First-principles data

4H-silicon carbide (P6<sub>3</sub>mc), defect pair of a Sc substitutional on Si and a Mg substitutional on Si, 4H polytype, charge 0, spin 3/2, on the hexagonal site of Si and the quasi-cubic site of Si, about Cs symmetry, nucleus: C with 2 Si at 1.82 Å, 1 Mg at 2.08 Å and 1 Sc at 2.10 Å, with the most spin by r2SCAN on HSE06 geometries (remark: the ground state is unsure; in a test radical the isotropic part was over 25% off the all-electron value) => carbon-13 contact hyperfine coupling 29.2 MHz, b(¹³C) (where A∥ = a + 2b) 17.9 MHz
diamond (carbon), Mo on a lattice site, charge 0, spin 1, about Td symmetry, nucleus: C with 4 C at 1.54 to 1.56 Å, 2.96 Å from the atom with the most spin, mean of 12 alike by PBEsol on HSE06 geometries => carbon-13 contact hyperfine coupling 0.22 MHz, b(¹³C) (where A∥ = a + 2b) 0.66 MHz, spin-up minus spin-down electron count in the atom's Voronoi cell 0.004 electrons